First-principles data

Crystal & Space group & Case & Method & Result \\
\hline
Mn2PtNiN & P4/mmm & at 10 GPa & HSE06 & bulk modulus 221 GPa \\
C$_{2}$H$_{8}$AtN & C2/m & - & HSE06+D3 & mean distance from the At site to its 2 nearest neighbours 2.557 Å \\
Cs2SnBrCl3I2 & Cm & - & PBEsol & energy relative to the Fmm2 order 2.806 meV/atom \\
CdHg$_{5}$S$_{5}$Se & P3m1 & - & HSE06 & volume 26.5 Å³/atom \\
FePt6In & P4/mmm & - & PET-OMat-S (machine-learned potential) & bulk modulus 198 GPa \\
TaTi3Si4C8 & R3m & - & r2SCAN & lattice constant a 3.188 Å; lattice constant c 64.65 Å; density 4.664 g/cm³; mean distance to the nearest neighbour 1.938 Å; shortest distance from Si to its first shell of neighbours 1.894 Å; longest distance from Si to its first shell of neighbours 1.941 Å \\
Ba$_{3}$NiNb$_{2}$O$_{9}$ & P$\bar{3}$m1 & - & PBEsol & energy of formation -2.78 eV/atom \\
YPdAl5 & P4/mmm & -1% uniaxial strain along [100] & LDA & density of states within about 0.2 eV of the Fermi level 0.322 states/eV per atom \\
SnPtNi$_{6}$ & P4/mmm & - & PBEsol & net moment 0.23 μB/atom \\
Ba$_{5}$As$_{2}$OSe & P4/mmm & at the lattice parameters of Ba$_{5}$Sb$_{2}$OSe & PBEsol & elastic constant C33 52.33 GPa; elastic constant C44 18.45 GPa; Poisson's ratio (Hill average) 0.226; longitudinal speed of sound in a polycrystal 3.405 km/s; transverse speed of sound in a polycrystal 2.026 km/s; elastic Debye temperature 202.6 K \\
BaCdAu$_{2}$As$_{2}$ & P$\bar{3}$m1 & - & LDA & calculated band gap 0.00 eV \\
ordered Zn$_{0.75}$Hg$_{0.25}$S & Pmm2 & - & PBEsol & volume 20.6 Å³/atom \\
CdH$_{12}$TeO$_{9}$ & R3 & pressure: 3 GPa & HSE06+BSE & binding energy of the lowest direct exciton 1.668 eV; energy of the lowest bright exciton 4.391 eV; refractive index at 589 nm with excitons 1.757 \\
UPAs & P4/nmm & - & mBEEF & density of states within about 0.2 eV of the Fermi level 1.508 states/eV per atom; spin polarisation near the Fermi level 81.63 %; largest spin moment on one atom 1.694 μB \\
KNaMgCdBi$_{2}$ & Pmm2 & - & MACE-MPA-0 (machine-learned potential) & shear modulus (Hill average) 7.55 GPa; Young's modulus (Hill average) 19.15 GPa; Poisson's ratio (Hill average) 0.268; longitudinal speed of sound in a polycrystal 2.135 km/s; transverse speed of sound in a polycrystal 1.203 km/s; elastic Debye temperature 124.6 K \\
Sr$_{4}$Pt$_{3}$P & Pmm2 & - & PET-OMat-S (machine-learned potential) & energy of formation -0.87 eV/atom \\